Simulation summary

Sc2GeSiO7 (C2/m), C2/m order with 100% unlike pairs by PBEsol -> V/N 12.0 Å³/atom
Li2TaNbO6 (R3), +2.4% biaxial strain in the (0001) plane, other dimensions held by HSE06@PBE -> calculated smallest direct gap 5.486 eV